cubic Pb4TeSe3 [Pm-3m] by PET-OMat-S (machine-learned potential) → energy of mixing from PbSe and PbTe in the Fm-3m structure 21.66 meV/atom